First-principles data

[HSE06] monoclinic As4 Mo1 Ta1 (P2/m, #10): near-Fermi-level density of states (DOS, window half-width ≈ 0.4 eV) = 0.219 states/eV per atom